Computed values

Crystal; Case; Theory; Remark; Kinetic energy of the projectile (at 0.7 fs) [eV]; Kinetic energy of the projectile (at 4.1 fs) [eV]; Kinetic energy of the projectile (at 7.5 fs) [eV]; Kinetic energy of the projectile (at 11 fs) [eV]; Kinetic energy of the projectile (at 14.7 fs) [eV]; Kinetic energy of the projectile (at 17.4 fs) [eV]
Br-passivated 2×1 Si(100) surface with each dimer atom capped by a single Br; one impact of a neutral 75 eV Ar atom, incident along the normal, aimed at a point 0.1 Å from the highest Si atom, on a line that passes 0.77 Å from Br 2.1 Å above the top and 0.10 Å from Si at the top, slab at 0 K, depths below the host's highest atom, negative above it; r2SCAN molecular dynamics; "the total energy wasn't well conserved; one trajectory, not a mean"; 75.01; 74.97; 74.28; 69.64; 49.70; 29.42